## the reaction Al(CH3)3* → Al(CH3)2* + CH3* on Al/Ni-terminated NiAl(110) precovered with 2.4 dmap per nm², 1.64 nm² cell, dmap: 1-dimethylamino-2-propoxide
optB88-vdW//rev-vdW-DF2 results
remark: the same calculation in rev-vdW-DF2 missed its lab check on clean surfaces' barriers; the layer has a lower arrangement that the search missed; the saddle has no imaginary mode on a rigid slab
activation barrier from the adsorbed reactant: 0.29 eV